DFT results

a regular O atom near the interface of amorphous SiO2 on amorphous InGaZnO4 (model 2), 1.7 Å into the amorphous SiO2 from interface 1, total charge +1, reaction: O-H → H on another O, sought towards the channel's middle
functional: r2SCAN + harmonic transition-state theory
remark: one path at one site in one model; only H's modes are counted, with one too many at the saddle; no tunnelling; not checked against measurements
H/D KIE for the reverse step at 125 °C: 1.8
H/D KIE for the reverse step at 400 °C: 1.4